formula  system  functional  remark  result
amorphous HfO2 with 6.7 OH per nm²  reaction C5H9O2* + H* → tBuCOOH at a full inhibitor layer of pivalic acid (bound by tBuCOOH + OH* → C5H9O2* + H2O; 3.3 per nm²), 1.19 nm² cell  transition-state theory on rev-vdW-DF2//r²SCAN+rVV10  r2SCAN+rVV10 missed its lab check on layers' densities and losses; from a constrained structure, not a true saddle; one patch of a glass that a learned potential made; with estimated vibrations  Arrhenius activation energy for the forward reaction (250 °C) 0.78 eV; log10 k$_{fwd}$ (k$_{fwd}$ in s⁻¹) at 250 °C 5.9
a-Al$_{2}$O$_{3}$ with an OH site density of 7.2 sites/nm²  reaction C2H5S* + H* → EtSH at a full inhibitor layer of ethanethiol (bound by EtSH + OH* → C2H5S* + H2O; 4.5 per nm²), 1.11 nm² cell  transition-state theory on optB88-vdW//r²SCAN+rVV10  r2SCAN+rVV10 missed its lab check on layers' densities and losses; an unconfirmed saddle; one patch of a glass that a learned potential made; the slab has a lower form; with estimated vibrations  Arrhenius activation energy for the forward reaction (250 °C) 0.88 eV; log10 k$_{fwd}$ (k$_{fwd}$ in s⁻¹) at 250 °C 5.0; common logarithm of the rate coefficient for the reverse process (per second) at 250 °C 12.3
amorphous SiO2 with 4.1 OH per nm²  reaction C2H3O2* + H* → AcOH at a full inhibitor layer of acetic acid (bound by AcOH + OH* → C2H3O2* + H2O; 3.4 per nm²), 1.45 nm² cell  transition-state theory on rev-vdW-DF2//r²SCAN+rVV10  r2SCAN+rVV10 missed its lab check on layers' densities and losses; one patch of a glass that a learned potential made; the slab has a lower form  Arrhenius activation energy for the forward reaction (250 °C) 1.28 eV; log10 k$_{fwd}$ (k$_{fwd}$ in s⁻¹) at 250 °C 0.8; common logarithm of the rate coefficient for the reverse process (per second) at 250 °C 6.6; Arrhenius activation energy for desorption of the gaseous product at 250 °C 0.61 eV; base-10 logarithm of the product desorption rate constant in s⁻¹ at 250 °C 11.2